Relaxed structures from a DFT study of Ge on Si's site next to a vacancy of N in Si3N4 (P63/m)

They can include metastable forms and reference structures, such as a clean host or a free molecule. Learned potentials proposed many of the starting structures, and made any amorphous part.

A periodic cell (GeN95Si71, charge +1), relaxed in HSE06:
167
Lattice="0 -13.1593 0 11.3963 -6.5797 0 -3.7988 6.5797 11.6104" pbc="T T T"
N 8.621 -15.333 0.73
Si 5.385 -14.678 0.718
Si 10.029 -14.32 0.731
N 5.206 -12.955 0.713
N 1.375 -11.187 0.717
N 8.948 -11.212 0.725
Si -0.223 -10.514 0.716
Si 7.377 -10.491 0.715
N 7.595 -8.779 0.721
N 4.827 -8.74 0.715
Si 1.585 -8.128 0.747
Si 9.184 -8.109 0.719
Si 6.233 -7.721 0.72
N 8.972 -6.391 0.713
N 5.174 -4.598 0.729
Si 3.584 -3.9 0.742
N 1.013 -2.164 0.733
N 3.79 -2.177 0.738
Si 2.406 -1.143 0.728
N -0.006 -8.806 0.759
N 1.426 -6.423 0.773
Si 2.243 -11.616 2.135
N 10.369 -17.651 2.165
Si 7.805 -15.833 2.173
N 6.228 -15.121 2.173
N 10.028 -13.366 2.189
N 2.35 -13.33 2.195
Si 5.199 -12.017 2.166
Si 9.784 -11.636 2.178
N 3.824 -10.967 2.177
N 6.573 -10.977 2.172
Si 4.073 -9.258 2.163
N 2.438 -8.632 2.189
N 10.019 -8.528 2.178
N 6.195 -6.776 2.177
Si 8.929 -5.467 2.17
Si 6 -5.051 2.18
N -0.06 -4.354 2.195
N 2.827 -4.373 2.211
N 7.593 -4.385 2.178
Si 0.2 -2.665 2.18
Ge 1.375 -5.502 2.417
N 8.624 -15.348 3.63
Si 5.402 -14.667 3.627
Si 10.01 -14.311 3.629
N 5.22 -12.949 3.623
N 8.941 -11.217 3.634
N 1.437 -10.919 3.63
Si -0.363 -10.544 3.633
Si 7.376 -10.486 3.628
Si 1.615 -8.996 3.628
N -0.057 -8.846 3.631
N 4.844 -8.753 3.628
N 7.599 -8.778 3.63
Si 9.183 -8.106 3.631
Si 6.239 -7.72 3.63
N 8.969 -6.387 3.639
N 5.192 -4.589 3.641
Si 3.621 -3.87 3.632
N 1.019 -2.163 3.63
N 3.805 -2.156 3.642
Si 2.414 -1.142 3.63
Si 1.382 -5.382 5.016
Si 5.196 -12.016 5.078
Si 2.24 -11.613 5.124
N 3.822 -10.964 5.076
N 6.572 -10.977 5.083
Si 4.073 -9.255 5.092
N 2.44 -8.619 5.065
N -1.365 -6.788 5.071
N 6.199 -6.778 5.086
Si 8.934 -5.465 5.107
Si -1.6 -5.062 5.075
Si 6.008 -5.054 5.091
N -0.012 -4.376 5.074
N 2.798 -4.402 5.063
N 7.597 -4.385 5.096
Si 0.205 -2.657 5.076
Si 7.807 -2.674 5.087
N -1.378 -1.964 5.086
N 6.231 -1.962 5.079
N 2.346 -0.168 5.065
N -1.026 2.096 5.105
N 8.624 -15.335 6.531
N 5.199 -12.956 6.528
N 1.375 -11.179 6.542
N 8.964 -11.206 6.527
Si 7.384 -10.492 6.534
N 0 -8.79 6.505
N 7.598 -8.781 6.537
N 4.827 -8.736 6.54
Si 1.587 -8.105 6.498
Si 9.186 -8.111 6.547
Si -1.371 -7.738 6.531
Si 6.236 -7.723 6.541
N 1.421 -6.38 6.455
N 5.172 -4.604 6.539
Si 3.59 -3.902 6.531
N 1.014 -2.168 6.527
N 3.788 -2.182 6.515
Si 5.387 -1.52 6.53
Si 2.406 -1.14 6.529
Si -0.222 -10.503 6.553
N 8.981 -6.392 6.562
Si 1.381 -5.436 7.944
Si 5.172 -12.008 7.982
N 3.796 -10.96 7.978
N 6.574 -10.991 7.981
Si 4.006 -9.243 7.984
N 2.421 -8.539 7.959
N -1.396 -6.791 7.979
N 6.198 -6.781 7.991
Si -1.588 -5.067 7.975
Si 6.007 -5.058 7.992
N 0.003 -4.394 7.96
N 2.779 -4.413 7.969
N 7.598 -4.387 7.996
Si 0.211 -2.676 7.981
Si 7.81 -2.673 7.987
N -1.375 -1.979 7.996
N 6.224 -1.971 7.978
N 2.385 -0.198 7.981
Si -2.43 1.141 8.017
Si 2.208 1.525 8
N -1.023 2.16 7.997
Si 7.383 -10.494 9.43
N -0.003 -8.779 9.432
N 7.595 -8.781 9.445
N 4.813 -8.747 9.434
Si 1.586 -8.102 9.42
Si -1.38 -7.737 9.436
Si 6.221 -7.734 9.44
N 1.403 -6.378 9.405
N -2.428 -4.617 9.423
N 5.169 -4.616 9.441
Si 3.583 -3.913 9.428
N 1.017 -2.173 9.431
N 3.795 -2.198 9.424
Si 5.387 -1.526 9.431
Si 2.42 -1.153 9.432
N 5.195 0.198 9.427
N 1.368 1.974 9.442
N -2.781 4.404 9.438
Si -2.21 -1.525 9.451
N -2.389 0.198 9.471
Si -0.222 2.666 9.454
Si 5.163 -12.015 10.878
N 3.797 -10.961 10.884
N 6.576 -11.007 10.881
Si 4.009 -9.247 10.885
N 2.423 -8.546 10.877
N -1.41 -6.781 10.885
N 6.199 -6.792 10.894
Si 1.376 -5.432 10.864
Si -1.588 -5.06 10.868
Si 6.008 -5.067 10.893
N 0 -4.388 10.88
N 2.771 -4.408 10.875
N 7.6 -4.398 10.912
Si 0.211 -2.673 10.88
Si 7.811 -2.683 10.892
N -1.38 -1.991 10.9
N 6.224 -1.979 10.882
N 2.393 -0.199 10.88
Si -2.417 1.135 10.946
Si 2.207 1.526 10.891
N -1.024 2.172 10.909

A periodic cell (GeN95Si71, net moment 1 μB), relaxed in HSE06:
167
Lattice="0 -13.1593 0 11.3963 -6.5797 0 -3.7988 6.5797 11.6104" pbc="T T T"
N 8.664 -15.325 0.724
Si 5.397 -14.688 0.726
Si 9.991 -14.198 0.723
N 5.221 -12.964 0.727
N 1.407 -11.365 0.727
N 8.975 -11.153 0.725
Si -0.118 -10.598 0.726
Si 7.38 -10.476 0.726
N 7.583 -8.763 0.727
N 4.783 -8.743 0.725
Ge 1.199 -8.334 0.724
Si 9.181 -8.103 0.725
Si 6.193 -7.733 0.726
N 1.345 -6.389 0.724
N 9.016 -6.375 0.725
N 5.183 -4.608 0.724
Si 3.589 -3.926 0.724
N 1.02 -2.162 0.727
N 3.812 -2.213 0.724
Si 2.439 -1.168 0.727
N 10.397 -17.563 2.162
Si 7.826 -15.829 2.175
N 6.241 -15.129 2.175
N 2.435 -13.4 2.194
N 9.929 -13.314 2.202
Si 5.19 -12.013 2.178
Si 2.244 -11.687 2.197
Si 9.801 -11.587 2.188
N 3.811 -10.978 2.179
N 6.585 -10.986 2.179
Si 3.961 -9.251 2.167
N 2.356 -8.628 2.206
N 10.02 -8.548 2.177
N 6.186 -6.78 2.174
Si 1.368 -5.447 2.159
Si 8.983 -5.426 2.17
Si 6.015 -5.058 2.173
N 0.003 -4.372 2.188
N 2.78 -4.425 2.172
N 7.61 -4.382 2.169
Si 0.216 -2.664 2.181
N 8.615 -15.334 3.631
Si 5.397 -14.686 3.628
Si 9.998 -14.297 3.626
N 5.217 -12.961 3.631
N 1.37 -11.219 3.627
N 8.967 -11.156 3.643
Si -0.2 -10.488 3.618
Si 7.377 -10.475 3.634
N -0.019 -8.763 3.554
N 7.584 -8.762 3.631
N 4.788 -8.741 3.616
Si 1.585 -8.098 3.63
Si 9.181 -8.097 3.625
Si 6.197 -7.73 3.622
N 1.395 -6.377 3.63
N 9.014 -6.37 3.622
N 5.178 -4.613 3.623
Si 3.588 -3.924 3.622
N 1.02 -2.171 3.636
N 3.812 -2.213 3.635
Si 2.436 -1.175 3.643
Si 5.175 -12.008 5.081
Si 2.207 -11.651 5.083
N 3.794 -10.97 5.078
N 6.571 -10.978 5.085
Si 3.996 -9.252 5.072
N 2.409 -8.554 5.086
N -1.415 -6.779 5.079
N 6.182 -6.784 5.076
Si 1.374 -5.428 5.078
Si 8.98 -5.422 5.074
Si -1.595 -5.052 5.084
Si 6.007 -5.06 5.076
N -0.004 -4.384 5.088
N 2.779 -4.413 5.076
N 7.598 -4.387 5.074
Si 0.207 -2.67 5.084
Si 7.808 -2.674 5.082
N -1.379 -1.967 5.076
N 6.227 -1.971 5.084
N 2.402 -0.214 5.087
N -1.016 2.182 5.069
N 8.614 -15.333 6.531
N 5.211 -12.953 6.535
N 1.37 -11.197 6.531
N 8.962 -11.194 6.536
Si -0.212 -10.489 6.528
Si 7.381 -10.483 6.537
N -0.004 -8.774 6.512
N 4.809 -8.753 6.523
N 7.59 -8.768 6.545
Si 1.586 -8.097 6.534
Si 9.181 -8.093 6.524
Si -1.381 -7.733 6.526
Si 6.208 -7.73 6.526
N 1.403 -6.374 6.533
N 9.004 -6.37 6.524
N 5.169 -4.608 6.524
Si 3.583 -3.909 6.527
N 1.01 -2.172 6.538
N 3.797 -2.195 6.534
Si 5.387 -1.52 6.533
Si 2.416 -1.158 6.54
Si 5.181 -12.004 7.986
N 3.799 -10.969 7.981
N 6.579 -10.974 7.994
Si 4.007 -9.255 7.975
N 2.425 -8.552 7.98
N -1.397 -6.792 7.978
N 6.18 -6.779 7.977
Si 1.374 -5.428 7.984
Si -1.594 -5.069 7.982
Si 6.004 -5.05 7.976
N -0.007 -4.388 7.988
N 2.773 -4.403 7.98
N 7.596 -4.384 7.975
Si 0.196 -2.671 7.989
Si 7.807 -2.67 7.982
N -1.392 -1.973 7.972
N 6.222 -1.966 7.985
N 2.386 -0.206 7.987
Si -2.423 1.153 7.981
Si 2.208 1.516 7.982
N -1.017 2.168 7.979
Si 7.396 -10.487 9.444
N 0.013 -8.792 9.423
N 4.815 -8.754 9.426
Si 1.599 -8.106 9.435
Si -1.363 -7.754 9.421
Si 6.198 -7.717 9.43
N 1.416 -6.381 9.434
N -2.43 -4.64 9.438
N 5.17 -4.575 9.418
Si 3.578 -3.896 9.428
N 0.989 -2.161 9.445
N 3.786 -2.183 9.435
Si -2.214 -1.518 9.429
Si 5.383 -1.519 9.435
Si 2.4 -1.151 9.441
N -2.402 0.204 9.428
N 5.216 0.209 9.438
N 1.38 1.965 9.435
Si -0.21 2.655 9.435
N -2.778 4.409 9.429
N 7.578 -8.762 9.505
Si 5.184 -12.006 10.89
N 3.812 -10.962 10.889
N 6.598 -10.983 10.9
Si 4.027 -9.25 10.883
N 2.442 -8.55 10.888
N -1.363 -6.82 10.87
N 6.129 -6.734 10.855
Si 1.39 -5.433 10.887
Si -1.555 -5.107 10.867
Si 6.003 -5.007 10.873
N 0.012 -4.398 10.885
N 2.786 -4.407 10.884
N 7.601 -4.372 10.873
Si 0.162 -2.671 10.893
Si 7.814 -2.664 10.884
N -1.443 -2.048 10.853
N 6.221 -1.969 10.885
N 2.388 -0.201 10.888
Si -2.431 1.132 10.899
Si 2.216 1.522 10.885
N -1.019 2.155 10.885

A periodic cell (GeN95Si71, charge -1), relaxed in HSE06:
167
Lattice="0 -13.1593 0 11.3963 -6.5797 0 -3.7988 6.5797 11.6104" pbc="T T T"
N 8.594 -15.326 0.714
Si 5.391 -14.686 0.729
Ge 10.075 -14.117 0.74
N 5.211 -12.96 0.733
N 1.367 -11.21 0.735
Si -0.208 -10.469 0.714
N 0.074 -8.799 0.664
N 4.828 -8.765 0.722
N 7.614 -8.805 0.729
Si 1.626 -8.121 0.71
Si 9.194 -8.108 0.739
Si 6.237 -7.753 0.72
N 1.446 -6.394 0.72
N 9.008 -6.378 0.734
N 5.176 -4.608 0.72
Si 3.589 -3.909 0.723
N 3.792 -2.194 0.738
N 8.963 -11.346 0.797
Si 7.429 -10.542 0.757
N 1.011 -2.222 0.755
Si 2.396 -1.172 0.759
N 10.369 -17.527 2.171
Si 7.832 -15.791 2.172
N 6.217 -15.13 2.185
N 2.365 -13.366 2.198
Si 5.175 -12.009 2.185
Si 2.191 -11.635 2.189
N 3.791 -10.974 2.182
N 6.57 -10.987 2.197
Si 4.02 -9.261 2.174
N 10.026 -8.57 2.183
N 2.446 -8.547 2.179
N 6.2 -6.779 2.16
Si 1.407 -5.447 2.174
Si 8.983 -5.409 2.177
Si 6.021 -5.046 2.171
N -0.023 -4.505 2.196
N 2.788 -4.408 2.175
N 7.608 -4.363 2.192
Si 0.176 -2.774 2.187
Si 9.835 -11.994 2.296
N 8.628 -15.21 3.616
Si 5.384 -14.678 3.633
N 5.198 -12.955 3.637
N 1.346 -11.14 3.628
Si 7.393 -10.488 3.643
Si -0.242 -10.394 3.613
N 4.82 -8.751 3.625
N 7.594 -8.765 3.627
N -0.038 -8.662 3.594
Si 1.59 -8.089 3.618
Si 9.189 -8.101 3.625
Si 6.22 -7.725 3.611
N 1.448 -6.37 3.636
N 9.02 -6.368 3.624
N 5.175 -4.599 3.62
Si 3.587 -3.906 3.63
N 1.011 -2.222 3.62
N 3.789 -2.191 3.638
Si 2.394 -1.17 3.632
Si 10.018 -14.066 3.691
N 8.948 -11.211 3.664
Si 5.17 -12.003 5.086
Si 2.183 -11.631 5.07
N 3.781 -10.972 5.072
N 6.561 -10.973 5.095
Si 4 -9.258 5.067
N 2.412 -8.559 5.075
N 6.189 -6.762 5.05
Si 1.376 -5.422 5.085
Si 8.983 -5.405 5.068
Si -1.609 -5.045 5.122
Si 6.019 -5.033 5.071
N -0.006 -4.388 5.1
N 2.781 -4.403 5.083
N 7.612 -4.351 5.062
Si 0.206 -2.682 5.08
Si 7.835 -2.624 5.066
N -1.372 -1.966 5.078
N 6.227 -1.96 5.085
N 2.355 -0.203 5.073
N -1.027 2.221 5.068
N -1.419 -6.749 5.252
N 5.198 -12.955 6.535
N 1.358 -11.194 6.529
Si -0.219 -10.477 6.531
Si 7.375 -10.474 6.543
N 4.807 -8.756 6.512
N 7.588 -8.758 6.512
Si 1.588 -8.097 6.53
Si 9.184 -8.093 6.523
Si 6.205 -7.724 6.486
N 1.42 -6.374 6.536
N 9.014 -6.363 6.517
N 5.178 -4.591 6.524
Si 3.588 -3.902 6.533
N 1.019 -2.178 6.528
N 3.795 -2.186 6.531
Si 5.39 -1.519 6.535
Si 2.412 -1.15 6.527
N 8.614 -15.337 6.556
N 8.963 -11.154 6.576
N 0 -8.77 6.554
Si -1.383 -7.738 6.614
N 6.169 -6.782 7.916
Si 5.172 -12.009 7.988
N 3.79 -10.974 7.969
N 6.571 -10.988 7.99
Si 4.004 -9.259 7.969
N 2.421 -8.555 7.979
Si 1.382 -5.428 7.988
Si -1.595 -5.059 8.01
Si 5.998 -5.06 7.984
N 0 -4.391 7.992
N 2.782 -4.404 7.986
N 7.593 -4.395 7.988
Si 0.211 -2.677 7.977
Si 7.802 -2.683 7.996
N -1.366 -1.961 7.971
N 6.224 -1.966 7.989
N 2.381 -0.205 7.978
Si -2.421 1.151 7.98
Si 2.2 1.518 7.977
N -1.024 2.177 7.981
N -1.413 -6.784 8.052
Si 7.385 -10.489 9.439
N -0.004 -8.779 9.447
N 4.817 -8.775 9.408
N 7.605 -8.781 9.388
Si 1.588 -8.105 9.434
Si 6.216 -7.748 9.352
N 1.413 -6.38 9.437
N 5.176 -4.567 9.432
Si 3.587 -3.901 9.442
N 1.031 -2.188 9.424
N 3.795 -2.186 9.436
Si -2.204 -1.524 9.426
Si 5.388 -1.525 9.442
Si 2.419 -1.152 9.43
N -2.375 0.201 9.427
N 5.204 0.199 9.438
N 1.367 1.96 9.431
Si -0.216 2.667 9.436
Si -1.387 -7.744 9.478
N -2.426 -4.612 9.46
N -2.785 4.392 9.452
N 6.205 -6.743 10.68
Si 5.177 -12.008 10.889
N 3.798 -10.971 10.877
N 6.576 -10.993 10.884
Si 4.021 -9.246 10.885
N 2.419 -8.558 10.88
N -1.426 -6.8 10.924
Si 1.393 -5.433 10.893
Si -1.59 -5.072 10.906
Si 5.998 -5.076 10.892
N 0.006 -4.402 10.889
N 2.793 -4.413 10.898
N 7.593 -4.392 10.902
Si 0.228 -2.688 10.877
Si 7.806 -2.69 10.903
N -1.34 -1.971 10.862
N 6.225 -1.975 10.895
N 2.395 -0.212 10.884
Si -2.428 1.144 10.884
Si 2.212 1.516 10.882
N -1.022 2.168 10.886

A periodic cell (GeN95Si71, charge +1), relaxed in DD-r2SCAN (24.8% exact exchange):
167
Lattice="0 -13.1054 0 11.3496 -6.5527 0 -3.7832 6.5527 11.5686" pbc="T T T"
N 8.586 -15.27 0.728
Si 5.365 -14.613 0.716
Si 9.989 -14.261 0.728
N 5.187 -12.897 0.711
N 8.918 -11.164 0.722
N 1.375 -11.139 0.715
Si -0.216 -10.469 0.713
Si 7.353 -10.445 0.712
N 4.808 -8.703 0.712
N 7.567 -8.741 0.718
Si 1.581 -8.088 0.745
Si 9.149 -8.071 0.717
Si 6.208 -7.69 0.717
N 8.939 -6.36 0.711
N 5.158 -4.578 0.726
Si 3.574 -3.883 0.74
N 1.01 -2.155 0.73
N 3.777 -2.166 0.736
Si 2.397 -1.138 0.726
N -0.002 -8.767 0.756
N 1.423 -6.391 0.771
Si 2.238 -11.568 2.128
N 10.333 -17.574 2.158
Si 7.773 -15.765 2.166
N 6.203 -15.056 2.165
N 2.344 -13.275 2.187
N 9.988 -13.312 2.181
Si 5.183 -11.963 2.158
Si 9.748 -11.589 2.17
N 3.812 -10.92 2.168
N 6.552 -10.928 2.164
Si 4.057 -9.217 2.155
N 2.429 -8.594 2.181
N 9.979 -8.49 2.17
N 6.172 -6.749 2.169
Si 8.898 -5.439 2.162
Si 5.98 -5.031 2.172
N 2.82 -4.351 2.202
N 7.565 -4.365 2.171
N -0.056 -4.335 2.187
Si 0.2 -2.652 2.172
Ge 1.375 -5.475 2.408
N 8.588 -15.283 3.617
Si 5.382 -14.602 3.614
Si 9.969 -14.252 3.616
N 5.202 -12.891 3.61
N 8.911 -11.169 3.621
N 1.437 -10.873 3.617
Si -0.353 -10.499 3.62
Si 7.352 -10.442 3.615
Si 1.609 -8.952 3.614
N -0.055 -8.807 3.618
N 4.825 -8.717 3.615
N 7.571 -8.739 3.617
Si 9.148 -8.068 3.618
Si 6.215 -7.688 3.617
N 8.936 -6.356 3.626
N 5.176 -4.568 3.628
Si 3.612 -3.852 3.619
N 1.016 -2.154 3.617
N 3.793 -2.145 3.629
Si 2.405 -1.137 3.617
N 2.43 -8.581 5.047
Si 1.382 -5.355 4.999
N 2.792 -4.381 5.045
N 2.34 -0.167 5.047
Si 5.18 -11.962 5.06
Si 2.235 -11.566 5.105
N 3.809 -10.916 5.058
N 6.551 -10.929 5.064
Si 4.057 -9.214 5.074
N -1.359 -6.76 5.053
N 6.177 -6.75 5.067
Si 8.903 -5.438 5.089
Si -1.59 -5.042 5.057
Si 5.987 -5.034 5.072
N -0.009 -4.357 5.054
N 7.569 -4.365 5.077
Si 7.776 -2.66 5.068
Si 0.204 -2.644 5.058
N -1.371 -1.953 5.068
N 6.206 -1.951 5.061
N -1.016 2.092 5.086
N 1.418 -6.349 6.432
N 8.589 -15.271 6.507
N 5.181 -12.898 6.504
N 8.933 -11.158 6.503
N 1.375 -11.131 6.518
Si -0.215 -10.459 6.529
Si 7.359 -10.447 6.51
N 0.003 -8.752 6.482
N 4.809 -8.7 6.517
N 7.57 -8.743 6.513
Si 1.583 -8.067 6.474
Si 9.151 -8.072 6.524
Si -1.365 -7.706 6.507
Si 6.212 -7.691 6.517
N 8.948 -6.361 6.539
N 5.156 -4.584 6.515
Si 3.581 -3.884 6.508
N 1.011 -2.158 6.503
N 3.775 -2.171 6.492
Si 5.367 -1.509 6.506
Si 2.398 -1.135 6.506
N 3.784 -10.912 7.949
N 2.412 -8.5 7.93
N -1.387 -6.763 7.95
Si 1.38 -5.408 7.916
Si -1.578 -5.047 7.947
N 0.006 -4.373 7.931
N 2.772 -4.391 7.94
N 6.199 -1.96 7.949
Si 5.156 -11.954 7.953
N 6.552 -10.942 7.952
Si 3.99 -9.203 7.956
N 6.175 -6.753 7.962
Si 5.987 -5.038 7.963
N 7.569 -4.366 7.967
Si 0.21 -2.663 7.953
Si 7.778 -2.66 7.958
N -1.368 -1.967 7.967
N 2.379 -0.197 7.952
Si -2.415 1.141 7.988
Si 2.203 1.519 7.971
N -1.013 2.155 7.969
Si 7.358 -10.449 9.396
N 0 -8.741 9.398
N 4.795 -8.711 9.4
N 7.567 -8.743 9.411
Si 1.582 -8.064 9.386
Si -1.373 -7.705 9.402
Si 6.197 -7.702 9.406
N 1.4 -6.347 9.371
N -2.412 -4.596 9.389
N 5.153 -4.596 9.407
Si 3.575 -3.895 9.394
N 1.014 -2.164 9.397
N 3.783 -2.186 9.39
Si -2.198 -1.513 9.418
Si 5.367 -1.515 9.397
Si 2.411 -1.148 9.398
N -2.376 0.202 9.438
N 5.177 0.202 9.394
N 1.368 1.967 9.408
Si -0.215 2.657 9.42
N -2.769 4.387 9.404
Si 5.147 -11.962 10.839
N 6.555 -10.958 10.842
N 3.785 -10.914 10.845
Si 3.992 -9.207 10.845
N 2.414 -8.508 10.837
N -1.401 -6.753 10.846
Si 1.376 -5.405 10.825
Si -1.578 -5.039 10.829
N 0.003 -4.368 10.841
N 2.765 -4.386 10.835
Si 0.21 -2.659 10.84
N 6.199 -1.967 10.843
N 2.387 -0.198 10.841
N 6.177 -6.765 10.855
Si 5.987 -5.047 10.853
N 7.571 -4.378 10.873
Si 7.779 -2.669 10.853
N -1.373 -1.979 10.862
Si -2.403 1.136 10.907
Si 2.201 1.519 10.851
N -1.015 2.167 10.869

A periodic cell (GeN95Si71, net moment 1 μB), relaxed in DD-r2SCAN (24.8% exact exchange):
167
Lattice="0 -13.1054 0 11.3496 -6.5527 0 -3.7832 6.5527 11.5686" pbc="T T T"
N 8.622 -15.262 0.722
Si 5.373 -14.625 0.724
Si 9.941 -14.139 0.721
N 5.2 -12.908 0.724
N 1.404 -11.317 0.725
N 8.94 -11.108 0.723
Si -0.113 -10.553 0.724
Si 7.352 -10.433 0.724
N 4.762 -8.708 0.723
N 7.552 -8.726 0.724
Ge 1.199 -8.298 0.722
Si 9.143 -8.065 0.723
Si 6.166 -7.703 0.723
N 1.338 -6.364 0.722
N 8.98 -6.345 0.723
N 5.164 -4.589 0.722
Si 3.577 -3.911 0.722
N 1.014 -2.155 0.725
N 3.796 -2.204 0.722
Si 2.427 -1.166 0.724
N 10.357 -17.486 2.154
Si 7.79 -15.763 2.168
N 6.213 -15.066 2.167
N 2.425 -13.347 2.186
N 9.887 -13.261 2.195
Si 5.17 -11.96 2.17
Si 2.235 -11.642 2.189
Si 9.762 -11.542 2.18
N 3.795 -10.933 2.171
N 6.56 -10.939 2.172
Si 3.943 -9.212 2.16
N 2.345 -8.589 2.199
N 9.977 -8.512 2.169
N 6.161 -6.754 2.166
Si 1.363 -5.424 2.152
Si 8.949 -5.4 2.163
Si 5.991 -5.039 2.166
N 0.002 -4.355 2.18
N 2.77 -4.407 2.164
N 7.579 -4.364 2.161
Si 0.213 -2.653 2.173
N -0.019 -8.726 3.547
N 8.577 -15.272 3.619
Si 5.374 -14.623 3.616
Si 9.955 -14.24 3.614
N 5.195 -12.905 3.618
N 1.367 -11.173 3.614
N 8.933 -11.11 3.63
Si -0.197 -10.444 3.607
Si 7.349 -10.431 3.621
N 4.767 -8.706 3.603
N 7.553 -8.725 3.618
Si 1.577 -8.062 3.618
Si 9.142 -8.06 3.612
Si 6.17 -7.699 3.609
N 1.389 -6.348 3.618
N 8.977 -6.34 3.608
N 5.159 -4.595 3.61
Si 3.575 -3.909 3.609
N 1.013 -2.163 3.623
N 3.796 -2.203 3.622
Si 2.424 -1.172 3.63
Si 5.156 -11.956 5.062
Si 2.199 -11.605 5.065
N 3.778 -10.924 5.06
N 6.546 -10.931 5.066
Si 3.977 -9.213 5.054
N 2.397 -8.517 5.068
N -1.409 -6.753 5.061
N 6.156 -6.758 5.058
Si 1.369 -5.403 5.06
Si 8.944 -5.397 5.056
Si -1.588 -5.033 5.066
Si 5.983 -5.042 5.058
N -0.004 -4.366 5.07
N 2.769 -4.393 5.058
N 7.567 -4.369 5.056
Si 0.203 -2.658 5.066
Si 7.773 -2.662 5.064
N -1.376 -1.957 5.058
N 6.199 -1.961 5.066
N 2.391 -0.215 5.069
N -1.01 2.175 5.052
N 8.577 -15.271 6.507
N 5.189 -12.897 6.512
N 1.366 -11.151 6.508
N 8.927 -11.148 6.513
Si -0.209 -10.446 6.505
Si 7.353 -10.44 6.513
N -0.004 -8.738 6.49
N 4.788 -8.718 6.5
N 7.559 -8.731 6.521
Si 1.578 -8.061 6.511
Si 9.143 -8.057 6.501
Si -1.378 -7.703 6.503
Si 6.181 -7.7 6.503
N 1.396 -6.345 6.509
N 8.966 -6.341 6.501
N 5.15 -4.589 6.501
Si 3.571 -3.892 6.504
N 1.004 -2.164 6.515
N 3.781 -2.185 6.511
Si 5.364 -1.51 6.51
Si 2.405 -1.154 6.516
Si 3.988 -9.216 7.947
N -1.392 -6.766 7.95
N 6.154 -6.752 7.948
Si 5.98 -5.031 7.947
N 7.564 -4.366 7.946
N -1.388 -1.963 7.943
Si 5.161 -11.952 7.957
N 3.783 -10.923 7.953
N 6.553 -10.928 7.965
N 2.413 -8.515 7.952
Si 1.37 -5.403 7.956
Si -1.586 -5.05 7.954
N -0.007 -4.37 7.959
N 2.764 -4.383 7.951
Si 0.193 -2.659 7.96
Si 7.772 -2.658 7.954
N 6.195 -1.956 7.956
N 2.376 -0.207 7.958
Si -2.412 1.151 7.952
Si 2.2 1.508 7.954
N -1.012 2.161 7.951
Si 7.368 -10.443 9.41
N 0.012 -8.756 9.39
N 4.793 -8.719 9.392
Si 1.59 -8.07 9.401
Si -1.359 -7.724 9.388
Si 6.17 -7.687 9.395
N 1.409 -6.352 9.4
N -2.418 -4.62 9.405
N 5.151 -4.557 9.384
Si 3.566 -3.88 9.394
N 0.983 -2.153 9.411
N 3.771 -2.173 9.401
Si -2.206 -1.509 9.395
Si 5.36 -1.509 9.401
Si 2.388 -1.148 9.407
N -2.393 0.205 9.394
N 5.195 0.212 9.405
N 1.376 1.957 9.401
Si -0.207 2.644 9.402
N -2.768 4.389 9.396
N 7.547 -8.725 9.466
N 3.796 -10.916 10.85
Si 4.007 -9.211 10.844
N 2.429 -8.513 10.849
N -1.358 -6.794 10.831
N 6.103 -6.709 10.816
Si 1.386 -5.407 10.848
Si -1.548 -5.089 10.828
Si 5.979 -4.989 10.833
N 0.011 -4.379 10.846
N 2.776 -4.387 10.845
N 7.569 -4.355 10.835
Si 7.779 -2.653 10.845
N -1.438 -2.036 10.814
N 6.194 -1.959 10.846
N 2.378 -0.202 10.849
Si 2.208 1.513 10.846
N -1.013 2.146 10.847
Si 5.166 -11.953 10.851
N 6.573 -10.933 10.862
Si 0.16 -2.659 10.854
Si -2.419 1.129 10.86
